Task: estimate the DFT-r2SCAN result for interstitial O at the asymmetric 48.9° grain boundary (1 -4 0)/(-10 -2 7) (Σ51) in bcc Mo (site ranked 49 of 121 from the most stable by a learned potential, 0.81 solute atoms per nm²).
Answer: shortest O–Mo interatomic distance 2.04 Å, O solute Bader net charge -1.27 e and Voronoi volume of the O solute 10.3 Å³